Simulation summary

WC predicts that a neutral B interstitial in LaAg5 in F-43m (24-atom cell, La-rich) (remark: doubtful: it includes the strain energy of another functional's geometry) has a formation energy of 1.74 eV.
HSE06 predicts that the (100) surface of Li2BaSiTe4 in I-42m (3.7 Å film) has an electron affinity of 3.40 eV.
r2SCAN predicts that Fe8Co2Si(001) surface in C2/m (11.9-Å-thick slab) has a work function of 3.91 eV.
PET-OMat-S (machine-learned potential) predicts that a Sn substitutional on Si (Sn_Si) (4-fold site) in Ca2CuZn4Si3 in C222 (substitution level 1/9) has a substitution energy of -0.07 eV.